DFT results

| crystal | space group | functional | result |
|---|---|---|---|
| Ba4SeS3 | Cmmm | r2SCAN+rVV10 | rms displacement along one axis at 0 K (Ba) 0.040 Å; rms displacement along one axis at 0 K (Se) 0.045 Å; rms displacement along one axis at 0 K (S) 0.057 Å |
| gamma-aluminum trihydride | - | r2SCAN | rms displacement along one axis at 0 K (Al) 0.054 Å; rms displacement along one axis at 0 K (H) 0.143 Å |
| Sr$_6$CaZrB$_6$O$_{18}$ | R$\bar{3}$, rhombohedral | r2SCAN | rms displacement along one axis at 0 K (Sr) 0.042 Å; rms displacement along one axis at 0 K (Ca) 0.047 Å; rms displacement along one axis at 0 K (Zr) 0.033 Å; rms displacement along one axis at 0 K (B) 0.054 Å; rms displacement along one axis at 0 K (O) 0.062 Å |
| Bi2 Cl1 Er1 O4 | P4/mmm, tetragonal | r2SCAN | rms displacement along one axis at 0 K (Er) 0.031 Å; rms displacement along one axis at 0 K (Bi) 0.029 Å; rms displacement along one axis at 0 K (O) 0.055 Å; rms displacement along one axis at 0 K (Cl) 0.065 Å |
| Ni$_2$MgP | Pnma, orthorhombic | r2SCAN | rms displacement along one axis at 0 K (Mg) 0.057 Å; rms displacement along one axis at 0 K (Ni) 0.043 Å; rms displacement along one axis at 0 K (P) 0.044 Å |
| w-BN | P63mc | r2SCAN | rms displacement along one axis at 0 K (B) 0.044 Å; rms displacement along one axis at 0 K (N) 0.040 Å |
| BaGe4O9 | P321 | r2SCAN | rms displacement along one axis at 0 K (Ba) 0.040 Å; rms displacement along one axis at 0 K (Ge) 0.035 Å; rms displacement along one axis at 0 K (O) 0.056 Å |
| La$_2$TeS$_2$ | P$\bar{3}$m1, trigonal | r2SCAN+rVV10 | rms displacement along one axis at 0 K (La) 0.037 Å; rms displacement along one axis at 0 K (Te) 0.040 Å; rms displacement along one axis at 0 K (S) 0.052 Å |
| LiMnO$_5$P | P$\bar{1}$, triclinic | r2SCAN+U | rms displacement along one axis at 0 K (Li) 0.105 Å; rms displacement along one axis at 0 K (Mn) 0.035 Å; rms displacement along one axis at 0 K (P) 0.038 Å; rms displacement along one axis at 0 K (O) 0.055 Å |
| CrSbSe | P213 | r2SCAN | rms displacement along one axis at 0 K (Cr) 0.042 Å; rms displacement along one axis at 0 K (Sb) 0.036 Å; rms displacement along one axis at 0 K (Se) 0.040 Å |
| HgIr2S4 | Fd-3m | r2SCAN | rms displacement along one axis at 0 K (Hg) 0.038 Å; rms displacement along one axis at 0 K (Ir) 0.027 Å; rms displacement along one axis at 0 K (S) 0.043 Å |
| Ti$_4$C$_3$N | R$\bar{3}$m, rhombohedral | r2SCAN | rms displacement along one axis at 0 K (Ti) 0.036 Å; rms displacement along one axis at 0 K (C) 0.049 Å; rms displacement along one axis at 0 K (N) 0.050 Å |